Calculated properties

- decomposition of Nb(CH3)3Cl2* to Nb(CH3)2Cl2* + CH3* on Si-terminated NbSi2(10-12) with an overlayer of 13.7 Si atoms nm⁻², slab cell with a surface area of 1.53 nm²: optB88-vdW//rev-vdW-DF2 (remark: the same calculation in rev-vdW-DF2 missed its lab check on clean surfaces' barriers; the layer has a lower arrangement that the search missed; the barrier may be too high, as the path starts above the reactants' lowest state) energy of the activated complex relative to the reactant in the gas phase -0.28 eV, ETS(covered) − ETS(clean), both relative to the gas phase 1.13 eV
- alpha-Al2O3 (R-3c), Re on Al's site, charge -2: r²SCAN average Bader charge of 6 O atoms 2.2 Å from the defect center -1.61 e, Q_Al (Bader, single atom at r = 2.5 Å from the defect centre) 2.50 e, average Bader charge of 3 Al atoms 2.7 Å from the defect center 2.51 e, average Bader charge of 3 O atoms 3.3 Å from the defect center -1.68 e, average Bader charge of 2 Al atoms 3.3 Å from the defect center 2.51 e, Q_Al (Bader, single atom at r = 3.5 Å from the defect centre) 2.50 e
- unpassivated TiN(100) surface, reaction Zr(NMe2)4 → Zr(NMe2)3* + NMe2* (dissociative adsorption), in-plane supercell area 1.16 nm²: r²SCAN+rVV10 (remark: crowded by its periodic images; its electronic state is in doubt) Bader charge on the reacting Ti atom in the transition state 1.86 e, Bader charge on the reacting Zr atom in the transition state 2.10 e, Bader charge on the reacting N atom in the transition state -1.20 e
- hexagonal La2O3 (P-3m1), C on O's site, net spin 2 μB at charge +2 and 1 μB at charge +1: DD-r²SCAN (remark: one charge is never the lowest (negative U); the host also self-traps holes; such values missed their lab check) Eem for hole capture at q = +1 (vertical, if radiative) 2.46 eV, vertical excitation energy from the VBM to the defect level, initial charge state +2 4.57 eV
- Al2Y intermetallic (Fd-3m), (Va_Y–N_i) defect complex: GGA-PBEsol (remark: not checked against measurements) E_f − E_f,min for N sites, Al-rich limit bounded by zero native defect formation energy 0.86 eV, E_f − E_f,min for N sites, Y-rich limit bounded by zero native defect formation energy 3.25 eV, formation energy relative to the most stable N site, at the midpoint of the chemical potential range 2.06 eV
- t-phase Hf0.5Zr0.5O2 (P42/nmc) with 12.5% Gd (cation-site basis) and 3.12% compensating O vacancies (O-site basis), polar-phase (111) in-plane lattice, ε∥ = 0%, this phase in its lowest-energy epitaxial orientation, single quasirandom Hf14Zr14Gd4O62 supercell: r²SCAN+rVV10 (remark: this method missed its lab check; the tetragonal cell is distorted, and is tetragonal only on average; nearer to cubic than to tetragonal) energy relative to the polar orthorhombic Pca2_1 film -22.3 meV per formula unit
- OH-terminated amorphous SiO2 (4.1 OH nm⁻²), band of the rock of CH3 bonded to C (mixed with the rock of CH3 bonded to N; the lower in wavenumber of 2 such; one mode per cell) at the reacting site after the step O-H* + (O)2Hf(NEtMe)2* → (O)3Hf(NEtMe)* + HNEtMe (earlier: Hf(NEtMe)4 binds at O-H and loses NEtMe as HNEtMe, then the grafted group loses NEtMe as HNEtMe to another O-H), 1.5 nm² per periodic cell: r²SCAN+rVV10 (remark: not checked against measurements; one small patch, and a learned potential made the glass; the product may have lower forms) IR intensity per cell from the dynamic dipole normal to the surface 0.9 km/mol
- hydroxylated m-ZrO2(-111) with 2.3 terminal OH, 2.3 bridging OH and 2.3 H2O per nm², surface O atom (bonded to H and Zr, and to In of the adsorbate; level with the adsorbate-free surface's top heavy atom) beside the adsorbed product of the step O-H* + InMe3 → O-InMe2* + CH4, coverage 0.75 × 10¹⁴ cm⁻²: r²SCAN on r²SCAN+rVV10 geometries (remark: the product may have lower forms) net Bader charge of the oxygen atom in the ground state -1.33 e, Bader charge of O with the core hole (hole charge included) -0.86 e
- isolated slab with 6 metal-atom layers built from bulk ferroelectric Pca21 Hf0.5Zr0.5O2 in the (010) orientation, polar c axis, alternating Hf/Zr planes, 2 × (O → NH) per 27 Å² surface cell on each side: HSE06 on r²SCAN+rVV10 geometries (remark: not checked against measurements; the bare film is only metastable) reaction energy relative to the bare film per O replaced by NH, with NH3 consumed and H2O released (negative if favorable) 0.823 eV
- InAlP2 (P-4m2), Be on In's site, in the growth that favours it most, with chemical potentials relative to the elements of -0.23 eV for Be and -0.27 eV for In: r²SCAN with HSE06 band edges (remark: not checked against measurements) defect formation energy at the valence band maximum (q = +1) 1.56 eV, defect formation energy at the valence band maximum (q = -1) 1.37 eV, formation energy with the Fermi level at midgap 0.24 eV
- ordered In0.25Al0.75P (P-43m), point defect Fe_In, chemically ordered alloy, growth conditions giving the lowest formation energy, Δμ(Fe) = -0.14 eV, Δμ(In) = 0 eV with respect to elemental Fe and In: r²SCAN with HSE06 band edges (remark: not checked against measurements) defect formation energy at the valence band maximum (q = +2) 1.78 eV, defect formation energy at the valence band maximum (q = 0) 1.46 eV, defect formation energy at the valence band maximum (q = -1) 2.86 eV, defect formation energy at the valence band maximum (q = -2) 5.43 eV, formation energy with the Fermi level at midgap 1.46 eV
- 4H-SiC (P63mc), B on C's site next to Si on C's site, 4H polytype, charge 0, spin 1/2, on the quasi-cubic site of C and the quasi-cubic site of C, about C1 symmetry, nucleus: C with 4 Si at 1.88 to 1.90 Å, 6.15 Å from the atom with the most spin: HSE isotropic ¹³C hyperfine coupling constant 14.1 MHz, anisotropic ¹³C HFC A_aniso (A∥ = A_iso + 2A_aniso) 4.07 MHz, atomic spin population (Voronoi partitioning) 0.040 electrons, PAW-sphere s spin population of the atom 0.003 electrons, net p-electron spin within the atom's projector augmented-wave sphere 0.021 electrons
- CH3CHC* → CH2CHC* + H* step on the (101) face of Al/Cu-terminated θ-CuAl2: harmonic transition-state theory on RPBE//rev-vdW-DF2 log10 of the forward rate constant in s⁻¹ at 200 °C -1.4, log10 of the forward rate constant in s⁻¹ at 300 °C 1.0, log10 of the forward rate constant in s⁻¹ at 400 °C 2.8, 300 °C reverse rate constant per site at unit coverages, log10(k/s⁻¹) 4.7
- CHCCHCHCHO on the (111) surface of platinum: detailed balance with unit sticking on optB88-vdW//rev-vdW-DF2 (remark: the same calculation in rev-vdW-DF2 missed its lab check on binding energies) log₁₀ of the desorption rate coefficient in s⁻¹ at 200 °C -11.7, log₁₀ of the desorption rate coefficient in s⁻¹ at 300 °C -6.1, log₁₀ of the desorption rate coefficient in s⁻¹ at 400 °C -2.2
- amorphous In-Zn oxide (In:Zn = 1:5), O atom (neighbours Zn at 2.07 Å (which has 4 O), In at 2.11 Å (4 O), In at 2.12 Å (4 O), Zn at 2.23 Å (4 O); 2.32 Å from the defect) at an O vacancy (charge +2; the missing O was bonded to 3 In and 1 Zn; nearest metals In at 2.3 Å, In at 2.4 Å, In at 2.7 Å, Zn at 2.8 Å and Zn at 3.2 Å), 1 eV broadening, energy scale calibrated to ZnO's measured peak: LAK with a full core hole on r²SCAN geometries (remark: such values missed their lab check; a learned potential made the glass) O K-edge XANES onset energy at σ = 0.25 Mb 531.39 eV, centre of gravity of the oxygen K-edge X-ray absorption spectrum over 528–548 eV 538.07 eV, oxygen K-edge absorption peak energy (1st of 4 peaks) 534.1 eV, E_peak (O K-edge XAS, 2nd of 4 peaks) 535.9 eV, photon energy at the 3rd of 4 O K-edge absorption maxima 544.7 eV, O K-edge XAS peak position (4th of 4 peaks) 546.7 eV
- gas-phase silylation NbH3Cp2 + SiH4 → NbH2(SiH3)Cp2 + H2: r²SCAN-D4//ωB97X-D3(BJ) (remark: not checked against measurements) molar reaction enthalpy ΔrH at T = 298 K -31.5 kJ mol⁻¹
- isolated system of one neutral osmium atom and one neutral iridium atom, lowest state found, classical two-body scattering using the repulsive portion of V(R), COM collision energy: scalar-relativistic CCSD(T) (remark: not checked against measurements) transport cross-section σtr at E = 100 eV 5.21 Å², transport cross-section σtr at E = 300 eV 3.62 Å²
- O vacancy near the SiO2/Si0.75Ge0.25(110) interface, Si0.75Ge0.25 coherently strained to Si, z = 2.4 Å into a-SiO2 (z = 0 at interface 1), bonding neighbors: 2 Si: r²SCAN (remark: one site in one model; not converged with the cell's size; the same calculation in HSE06 missed its lab check) U_eff (q = +1) -2.66 eV
- a-In–Ga–Zn–O with cation ratio In:Ga:Zn = 10:1:1, O atom (bonded to 3 In; 3.97 Å from the defect) at interstitial H (charge -1; as a hydroxyl; nearest metals In at 2.6 Å, In at 2.6 Å, In at 2.7 Å, In at 2.8 Å and In at 3.1 Å): r²SCAN (remark: not checked against measurements; a learned potential made the glass; it may ionize in a larger cell; metals trap two of the electrons, and in HSE06 such forms are almost never as stable as charge +1; without the cell's charged background, about 0.2 eV higher per unit of positive charge; with the core hole its sign may differ) initial-state O 1s core-level binding energy shift relative to the O average in the defect-free film -0.06 eV, initial-state O 1s core-level shift (CLS) from the same atom's binding energy in the pristine structure -0.02 eV
- bare NiSi(010), in the setting Pnma, whose b is the shortest axis, N atom (in C8H24N4Ta; bonded to 2 C and Ta; one of 2 alike) of reacted Ta(NMe2)5 (split into C8H24N4Ta (on Ni and Si) and C2H6N (on Ni and Si)), coverage 0.44 per nm²: PBEsol ΔSCF on r²SCAN+rVV10 geometries (remark: its lab check passed, but had no case like this; the thin slab distorts; the surface is metastable, as it has a lower form; other products may be lower; a charge-transfer final state, so the main line may lie higher) binding energy of the N 1s photoemission line (zero at the Fermi level, calibrated using one measured line) 398.68 eV
- bilayer of boron phosphide on MoSSe (Se-Mo-S from the bottom) in AbA Cb stacking, atomic planes listed from the bottom, A/B/C for anions, layers strained to share one in-plane unit cell: rev-vdW-DF2 (remark: not checked against measurements) electrostatic potential offset between vacuum plateaus (top minus bottom) -438.8 mV, interlayer shear mode (SM) frequency for rigid layers 30.3 cm-1, LB mode frequency (rigid-layer approximation) 59.1 cm-1
- Ni(CH3CH(CH2)CH3)(tmeda)Cl adsorbed on Al-terminated Ni2Al3(10-11), tmeda: tetramethylethylenediamine: rev-vdW-DF2 (remark: some starts fell apart, so it may be short-lived) minimum adsorbate–surface C–Al distance 2.08 Å, minimum adsorbate–surface Cl–Al distance 2.29 Å, Ni–C bond length in the adsorbate 2.19 Å, Ni–H bond length in the adsorbate 1.82 Å, C–H bond length in the adsorbate 1.14 Å, longest C–C bond in the adsorbed species 1.54 Å
- In-Ga-O in the amorphous phase (In:Ga at. ratio 1:2), metal with the most spin at an O vacancy (charge +1): LAK on r²SCAN geometries (remark: not checked against measurements; a learned potential made the glass; the isotropic part lacks core polarization; such forms are almost never the stable ones; some sites may ionize in a larger cell) isotropic hyperfine coupling constant of ¹¹⁵In, mean over 7 sites where the atom is In 3562 MHz, minimum ¹¹⁵In a_iso across the 7 sites where that metal is indium 1628 MHz, isotropic hyperfine coupling constant (hfcc) of indium-115, maximum for the 7 sites in which that atom is indium 6302 MHz, scatter (1σ) of the isotropic ¹¹⁵In hyperfine coupling over 7 sites where that is In 1692 MHz, isotropic ⁶⁹Ga hyperfine coupling, mean over 21 sites where that is Ga 1866 MHz, min. A_iso(⁶⁹Ga) of 21 sites where that is Ga 788 MHz
- the product complex of the gas-phase protolysis MoO2(acac)2 + HCl → MoO2(acac)Cl + Hacac, singlet; Hacac: acetylacetone (enol), acac: acetylacetonate: ωB97M-V//ωB97X-D3(BJ) (remark: not checked against measurements) enthalpy relative to the separated reactants at 298 K -46.0 kJ mol⁻¹